First-principles data

LaAg$_3$Al$_2$ (P6/mmm), silicon replacing aluminum, sublattice concentration 1/12 | HSE12 | N(E) within ~0.4 eV of E$_F$: 0.422 states/eV per atom
CsNi$_2$F$_6$ (I4$_1$/amd), neutral cesium vacancy, supercell of 36 atoms | DFT (r2SCAN) | N(E) within ~0.4 eV of E$_F$: 0.250 states/eV per atom | near-E$_F$ spin polarization: 52.24 % | total magnetization of the cell: 11 μB | maximum local spin moment: 1.304 μB
Ge$_2$SiC (Pm) | DFT-LDA | N(E) within ~0.4 eV of E$_F$: 0.090 states/eV per atom
Mo$_3$Ge$_2$Si$_4$ (I4/mmm), bismuth replacing germanium, 10% Bi substitution | r²SCAN+D3(BJ)-ATM | N(E) within ~0.4 eV of E$_F$: 0.149 states/eV per atom
Cu$_2$C$_3$S$_3$ (P-1), vanadium replacing copper (site 1 of 3), sublattice concentration 1/8 | hybrid DFT (HSE06) (remark: doubtful: the cells may be in different spin or electronic states, so their differences needn't come from the stated change) | N(E) within ~0.4 eV of E$_F$: 0.070 states/eV per atom
Rb$_2$NaHgF$_6$ (I4/m) | DFT (r2SCAN) | N(E) within ~0.4 eV of E$_F$: 0.492 states/eV per atom
1T-PtSe$_2$, scandium replacing platinum, sublattice concentration 1/9 | rVV10 | N(E) within ~0.4 eV of E$_F$: 0.272 states/eV per atom
CuSnSb (P3m1), neutral tin self-interstitial, supercell of 27 atoms | TASK | N(E) within ~0.4 eV of E$_F$: 0.396 states/eV per atom
Li$_4$Pt$_3$Si (R32), tin replacing silicon, sublattice concentration 1/4 | MS0 | N(E) within ~0.4 eV of E$_F$: 0.256 states/eV per atom
Ca$_5$GaGe$_2$ (I4/mcm), tin replacing gallium, sublattice concentration 1/4 | hybrid DFT (HSE06) (remark: doubtful: the average over energy may be far from the value at the Fermi level itself, and can even change the other way) | N(E) within ~0.4 eV of E$_F$: 0.437 states/eV per atom
Ag$_7$Al (C2/m), neutral silver vacancy (next to 12 Ag), supercell of 32 atoms | hybrid DFT (HSE06) | N(E) within ~0.4 eV of E$_F$: 0.256 states/eV per atom
TiCo$_2$Al$_5$ (I4/mmm), nickel replacing cobalt, sublattice concentration 1/8 | DFT (r2SCAN) | N(E) within ~0.4 eV of E$_F$: 0.430 states/eV per atom
Hf$_5$AlSn$_2$ (C2/c), neutral hafnium vacancy (15-fold site), supercell of 32 atoms | r²SCAN+SOC | N(E) within ~0.4 eV of E$_F$: 0.769 states/eV per atom
ZnWN$_2$ (P6$_3$mc), tantalum replacing tungsten, sublattice concentration 1/8 | SG4 | N(E) within ~0.4 eV of E$_F$: 0.085 states/eV per atom
Y$_2$RhPd (P4/mmm) | HISS | N(E) within ~0.4 eV of E$_F$: 0.442 states/eV per atom
LaY$_5$Ni$_4$Au$_4$ (P1) | hybrid DFT (HSE06) | N(E) within ~0.4 eV of E$_F$: 0.500 states/eV per atom | mixing energy relative to La$_3$Ni$_2$Au$_2$ and Y$_3$Ni$_2$Au$_2$ in the C2/m structure: 8.445 meV/atom